Calculations on Pd_6/TiC(100) (clean surface) (lowest-energy structure found, unreacted with the surface) with r2SCAN+rVV10 (remark: this method missed its lab check; this method wrongly makes the bulk metal magnetic) yield an energy per atom relative to the bulk metal of 0.44 eV.
Calculations on a 5-atom ruthenium cluster adsorbed on θ-TaN(0001) whose next N sites are all filled by NH (lowest-energy structure found, unreacted with the surface) with DFT (PBEsol) (remark: the same calculation in r2SCAN+rVV10 missed its lab check; rests on an intact structure that is metastable against reacting with the surface; an idealized termination) yield an energy per atom relative to the bulk metal of 2.87 eV and a binding energy per atom against free atoms (positive if bound) of 4.89 eV.
With rev-vdW-DF2, we obtain for Au2 adsorbed on single-layer 1T-SnS2 (lowest-energy structure found, unreacted with the surface) (remark: the same calculation in r2SCAN+rVV10 missed its lab check) an energy per atom relative to the bulk metal of 1.49 eV and a binding energy per atom against free atoms (positive if bound) of 1.88 eV.
Calculations on a 2-atom Co cluster on the bare m-WO3(001) surface (lowest-energy structure found, unreacted with the surface) with rev-vdW-DF2 (remark: the same calculation in r2SCAN+rVV10 missed its lab check; an atom lies within the surface) yield an energy per atom relative to the bulk metal of 1.47 eV and a binding energy per atom against free atoms (positive if bound) of 3.70 eV.
With r2SCAN+rVV10, we obtain for the Ag_3 cluster on α-cristobalite SiO2(101) (2.4 OSiMe3/nm², 2.4 OH/nm²) (lowest-energy structure found, unreacted with the surface) (remark: this method missed its lab check; may include a change of the surface itself; an atom lies within the surface) an energy per atom relative to the bulk metal of 1.75 eV and a binding energy per atom against free atoms (positive if bound) of 1.42 eV.